With PET-OMat-S (machine-learned potential), we obtain for a neutral Nb antisite on the Ge site in Nb6PtGe (space group No. 200) (32-site supercell, all Δμ = 0 relative to the elemental phases) a formation energy of 1.00 eV. Calculations on the (110) surface of Y2CuGa (space group P4/mmm) (9.7 Å film) with DFT (PBEsol) yield a workfunction of 3.45 eV. Calculations on Ge-site Ga (site 2 of 3) in Ge3Zr2TiO9 (space group No. 143) (1 in every 9 substituted) with HSE06 hybrid DFT yield a calculated widest band gap in the vicinity of the Fermi level of 1.956 eV, a calculated energy gap between occupied and unoccupied states of 1.956 eV, a total spin moment ms of the cell of 1 μ_B and a largest single-site spin moment (m_max) of 0.224 μ_B. With DFT (PBEsol), we obtain for Cu3ZnAl2 (space group Imma) a calculated bandgap energy of 0.00 eV. Calculations on Ta-site W in Ta2CSb2 (space group No. 166) (1 in every 14 substituted) with r2SCAN+D3(BJ) yield a unit cell dimension a of 3.236 Å, a unit-cell parameter c of 32.01 Å, an avg. dopant–NN distance (3 neighbors) of 2.161 Å and a per-atom volume change ΔV/V0 of -0.193 %. With DFT (PBEsol), we obtain for Mg-site Y in magnesium aluminum oxide spinel (1 in every 8 substituted) a unit cell dimension a of 8.186 Å, an avg. dopant–NN distance (4 neighbors) of 2.081 Å and a per-atom volume change ΔV/V0 of 2.983 %. Calculations on Al3In2GaN2As4 (space group No. 8) with PET-OMAD-S (machine-learned potential) yield a volume per atom of 19.7 Å^3/atom. With PET-MAD-S 1.6 (machine-learned potential), we obtain for a (100)-oriented Fr2TaOCl5 surface (space group No. 107) (d_slab = 3.5 Å) a surface energy γ of 0.19 J m-2.